Computed values

## D022 TaNi3 (I4/mmm), -3.6% biaxial strain in the (001) plane
LDA+SOC results
DOS near EF (about ±0.2 eV): 0.370 states/eV per atom
average Fermi velocity: 4.411 10⁵ m/s

## Ca₄MgAg (P4/mmm, No. 123)
HSE results
DOS near EF (about ±0.2 eV): 0.782 states/eV per atom

## YIr2Ga2 (I4/mmm)
GGA-PBEsol results
DOS near EF (about ±0.2 eV): 0.473 states/eV per atom

## V2AlC MAX phase (P63/mmc), +4.5% uniaxial strain along [1-100]
HISS results
DOS near EF (about ±0.2 eV): 0.393 states/eV per atom
E(ε) − E(0): 17.65 meV/atom
applied uniaxial stress (σ > 0 for tension): 11.85 GPa

## Ag₂CuSiTe₄ (I4̄2m, No. 121), uniaxial strain ε = +1% along [001]
r²SCAN-L results
DOS near EF (about ±0.2 eV): 0.519 states/eV per atom

## Zr₂As (I4/mmm, No. 139), constrained to the Ti₂As lattice
MS-B86bl results
DOS near EF (about ±0.2 eV): 0.462 states/eV per atom

## NbAg₂Au (I4/mmm, No. 139)
GGA-PBEsol results
DOS near EF (about ±0.2 eV): 0.527 states/eV per atom
average Fermi velocity: 3.708 10⁵ m/s
G_VRH: 45.98 GPa
Young's modulus E in the Hill approximation: 126.4 GPa
C11: 228.0 GPa
C12: 116.0 GPa

## La₃In₂ (Immm, No. 71)
GGA-PBEsol results
DOS near EF (about ±0.2 eV): 0.876 states/eV per atom
G_VRH: 21.58 GPa
Young's modulus E in the Hill approximation: 56.16 GPa
ν_VRH: 0.301
longitudinal sound speed in the polycrystalline material: 3.282 km/s
isotropic aggregate VS: 1.751 km/s

## CaScAu2Ga2 (P-3m1), at 2 GPa
HSE results
DOS near EF (about ±0.2 eV): 0.329 states/eV per atom

## TaSi₂ (tantalum disilicide) (Cmcm, No. 63), constrained to the ZrSi₂ lattice
r²SCAN+SOC results
DOS near EF (about ±0.2 eV): 0.407 states/eV per atom

## Ca₂ZnCd₃Ga₂Al₂ (C2, No. 5)
r²SCAN results
DOS near EF (about ±0.2 eV): 0.319 states/eV per atom

## Sc₃NiCu₂ (Cmmm, No. 65), -3% equibiaxial strain in (001)
AM05 results
DOS near EF (about ±0.2 eV): 0.695 states/eV per atom

## Ba₄SbAs (P4/mmm, No. 123)
OFR2 results
DOS near EF (about ±0.2 eV): 0.667 states/eV per atom

## Nb₂MoRu (Fm3̄m, No. 225)
LDA results
DOS near EF (about ±0.2 eV): 0.537 states/eV per atom
average Fermi velocity: 3.631 10⁵ m/s

## BaAg₂Ga₃ (P6/mmm, No. 191), constrained to the BaAg₂Sn₃ lattice
optB88-vdW results
DOS near EF (about ±0.2 eV): 0.573 states/eV per atom

## Au3In2Sn (R32)
HSE results
DOS near EF (about ±0.2 eV): 0.349 states/eV per atom

## Ti2TaCu3 (P2/m)
HSE12+SOC results
DOS near EF (about ±0.2 eV): 0.500 states/eV per atom

## ZrTiAg (I4mm, No. 107)
TM results
DOS near EF (about ±0.2 eV): 0.658 states/eV per atom
average Fermi velocity: 3.301 10⁵ m/s

## ReRh₂ (Cmcm, No. 63), -1% equibiaxial strain in (010)
GGA-PBEsol results
DOS near EF (about ±0.2 eV): 0.613 states/eV per atom
E(ε) − E(0): 6.036 meV/atom
half-trace of the in-plane stress tensor (compression negative): -7.229 GPa

## MgPd₂Ag (Fm3̄m, No. 225)
r²SCAN results
DOS near EF (about ±0.2 eV): 0.195 states/eV per atom
average Fermi velocity: 9.904 10⁵ m/s
polarization-averaged intraband plasma energy: 5.912 eV
product of resistivity and electron mean free path, averaged over directions: 16.17 10⁻¹⁶ Ω m²

## ReWSe₂Te₂ (P3m1, No. 156)
rVV10 results
DOS near EF (about ±0.2 eV): 0.558 states/eV per atom
spin polarization around the Fermi energy: 34.95 %
G_VRH: 18.66 GPa
Young's modulus E in the Hill approximation: 48.30 GPa
C11: 78.02 GPa
C12: 37.78 GPa

## Au₃Zn (Cmmm, No. 65), constrained to the Au₃Ag lattice
WC results
DOS near EF (about ±0.2 eV): 0.278 states/eV per atom

## TaAu₅ (Cmmm, No. 65)
SG4 results
DOS near EF (about ±0.2 eV): 0.727 states/eV per atom

## SrFeCoSi₂ (I4̄m2, No. 119), +1.5% equibiaxial strain in (001)
GGA-PBEsol results
DOS near EF (about ±0.2 eV): 0.592 states/eV per atom
E(ε) − E(0): 5.372 meV/atom
half-trace of the in-plane stress tensor (compression negative): 3.570 GPa